First-principles data

Task: estimate the r2SCAN result for PaPdGa4Ge [P4/mmm].
Answer: bulk modulus 109 GPa

Task: estimate the r2SCAN+U+rVV10 result for a (001)-oriented surface of copper oxide (Cu17O18) [P-1].
Answer: work function 6.58 eV

Task: estimate the r2SCAN+rVV10 result for indium aluminum fluoride (In3Al2F9) [P6_3/m].
Answer: density 3.41 g/cm³, energy above competing phases 103 meV/atom and cohesive energy 4.60 eV/atom

Task: estimate the r2SCAN+rVV10 result for BF7Sn2 [Pnma] (non-spin-polarized).
Answer: density 4.15 g/cm³ and cohesive energy 4.68 eV/atom

Task: estimate the r2SCAN result for a (001)-oriented surface of O8Si3Sr2 [P2_1].
Answer: surface energy 1.08 J/m2

Q: What does r2SCAN+rVV10 give for caesium auride (CsAu) [Pm-3m]?
A: The density is 7.41 g/cm³, the energy above competing phases is -20 meV/atom and the cohesive energy is 2.60 eV/atom.
In experiments on CsAu (Pm-3m), the density is 7.065 g/cm³ (CsCl type).

Task: estimate the r2SCAN+rVV10 result for indium gallium sulfide (InGaS2) [R3m].
Answer: magnetic moment 0.00 μB/atom

Q: What does r2SCAN, harmonic give for Al9BaCsMg7N16Sr2 [P1]?
A: The lowest optical phonon at Γ (negative if imaginary) by r2SCAN is 64 cm⁻¹, the highest phonon at Γ without the LO shift by r2SCAN is 826 cm⁻¹, the lowest phonon among the waves that double the cell (negative if imaginary) by r2SCAN is 52 cm⁻¹, the most imaginary phonon (negative, or 0 if there is none) by r2SCAN is 0 cm⁻¹, the top of the phonon spectrum by r2SCAN is 855 cm⁻¹ and the mean phonon frequency by r2SCAN is 413 cm⁻¹.

Task: estimate the r2SCAN result for titanium oxide (Ti8O15) [C2/m].
Answer: formation energy -3.29 eV/atom
As measured, Ti8O15 (P-1) has a formation enthalpy of -7105 kJ/mol (298 K).

Task: estimate the r2SCAN+rVV10 result for rubidium zirconium oxide (Rb4Zr5O12) [R-3].
Answer: bulk modulus 77 GPa

Task: estimate the r2SCAN result for B2N2SnZr4 [P6_3mc].
Answer: magnetic moment 0.00 μB/atom

Task: estimate the r2SCAN result for a (110)-oriented surface of intermetallic CoNiBe2 [Fm-3m] (non-spin-polarized).
Answer: work function 5.03 eV

Q: What does r2SCAN+rVV10 give for AsSc3Se3 [I4_132]?
A: The magnetic moment is 0.00 μB/atom.

Task: estimate the r2SCAN+rVV10 result for TiSe5 [Cmcm].
Answer: formation energy -0.65 eV/atom

Task: estimate the r2SCAN result for a (110)-oriented surface of Ba2GeN2 [P4_2/mbc].
Answer: surface energy 0.48 J/m2

Task: estimate the r2SCAN result for Ba13Au14Bi14 [P-3m1].
Answer: volume 32.9 Å³/atom

Q: What does r2SCAN+rVV10 give for the (201) surface of BaY2Te4 [Pnma] (remark: may be polar)?
A: The surface energy is 0.71 J/m2.

Task: estimate the r2SCAN result for zinc pyroarsenate (Zn2As2O7) [Fdd2].
Answer: shear modulus 40 GPa and Young's modulus 106 GPa

Q: What does r2SCAN give for Bi11CmO12(SO3)6 [P1]?
A: The density is 7.89 g/cm³, the energy above competing phases is 92 meV/atom and the cohesive energy is 4.19 eV/atom.

Q: What does r2SCAN+rVV10 give for intermetallic IrZnAl2 [P4/mmm]?
A: The volume is 14.3 Å³/atom.

Q: What does r2SCAN give for chromium cobalt boride (CrCoB) [Pnma]?
A: The bulk modulus is 223 GPa.

Q: What does r2SCAN give for LaAgO2 [R-3m]?
A: The formation energy is -2.37 eV/atom.

Task: estimate the r2SCAN result for BrClCs2F4Te [P2_1/c].
Answer: formation energy -2.24 eV/atom

Task: estimate the r2SCAN+rVV10 result for Ca11CdW2O12F12 [P1].
Answer: hole self-trapping energy 1.14 eV and depth of the self-trapped hole's level 2.60 eV

Task: estimate the BEEF-vdW, on RPBE's structures result for a (10-11)-oriented surface of rhodium osmium telluride (RhOs3Te8) [R-3] (slab: large).
Answer: adsorption energy of H by BEEF-vdW -0.59 eV, adsorption energy of O by BEEF-vdW 1.07 eV and adsorption energy of H less that of O by BEEF-vdW -1.65 eV

Task: estimate the r2SCAN result for the (001) surface of Ba6Ti4Nb4O19 [Cm].
Answer: surface energy 0.46 J/m2

Q: What does r2SCAN give for a (001)-oriented surface of GeSiW6 [P4mm]?
A: The surface energy is 1.72 J/m2.

Task: estimate the r2SCAN result for Ca2O6Sr [C2/c].
Answer: volume 13.4 Å³/atom

Q: What does r2SCAN give for a (101)-oriented surface of CaLaMgO6Ta [Pc]?
A: The surface energy is 1.47 J/m2.

Q: What does r2SCAN give for a (100)-oriented surface of lutetium tungsten carbide (LuWC2) [Fd-3m]?
A: The surface energy is 1.17 J/m2.

Task: estimate the r2SCAN result for platinum silver boride (Pt13Ag13B) [R3].
Answer: computed band gap 0.00 eV

Task: estimate the r2SCAN result for intermetallic YPd3Be2 [P6/mmm].
Answer: density 7.94 g/cm³, energy above competing phases 4 meV/atom, cohesive energy 4.72 eV/atom and states at Fermi level 0.33 per eV per atom